Computed values

compound, case, theory, remark, position of the +1/0 charge transition level relative to the valence-band maximum of 4H-SiC [eV]
•Si≡C3 center with O added close to the SiO2/4H-SiC{0001} interface, "0.8 Å into the 4H-SiC from interface 1, the Si face, (0001), of 4H-SiC against SiO2", HSE, one site in one model; a metastable level; a lower structure may be missing; the passivant also bonds to other atoms; the defect moves or rebonds away from this site; this method missed its lab check, 0.77